DFT results

## InGaZnO₄ (amorphous, quench rate = 270 K/ps), In atom (with a share of the trapped electrons; neighbours O at 2.15, 2.19, 2.33 and 2.42 Å; nearest metal Zn at 2.72 Å; 2.77 Å from the defect) at an O vacancy holding one H (charge -1; as H on metal; the missing O was bonded to 2 In and 2 Ga; nearest metals Ga at 2.1 Å, In at 2.4 Å, Ga at 2.4 Å, In at 2.8 Å and In at 3.2 Å)
r2SCAN meta-GGA results
remark: a learned potential made the glass; it may ionize in a larger cell; metals trap two of the electrons, and in HSE06 such forms are almost never as stable as charge +1; includes a lasting rearrangement of the glass
increase in s-electron count within the atomic sphere relative to the same atom without the defect: 0.21

## alpha-aluminum oxide (R3̄c), Hf on the Al site, charge 0, spin 1/2, about C3 symmetry
PBEsol on HSE06 geometries results
sum of Al atomic spin populations: 0.10 electrons
sum of Hf atomic spin populations: 0.51 electrons
sum of O atomic spin populations: 0.39 electrons

## a-Si₃N₄ with 4.3 NH₂/nm² and 4.3 NH/nm², reaction MoCl5 → MoCl5* (in which the surface's Si-N bond parts), 1.16 nm² cell
rev-vdW-DF2//r²SCAN+rVV10 results
remark: r2SCAN+rVV10 missed its lab check on barriers; its edge-sharing tetrahedra may be unusually reactive; one patch of a glass that a learned potential made; the slab has a lower form
saddle-point energy relative to the isolated reactants: -0.91 eV

## amorphous In-Ga-Zn oxide (In:Ga:Zn = 2:1:1), O atom (bonded to 3 In and 1 Ga; 3.40 Å from the defect) at an O vacancy holding one H (charge +1; as H on metal; the missing O was bonded to 3 In and 1 Zn; nearest metals In at 1.9 Å, In at 2.2 Å, In at 2.3 Å, Ga at 3.5 Å and Zn at 3.5 Å)
r2SCAN meta-GGA results
remark: such values missed their lab check; a learned potential made the glass; includes a lasting rearrangement of the glass
¹⁷O quadrupolar coupling constant C_Q: -2.61 MHz
electric field gradient asymmetry parameter: 0.56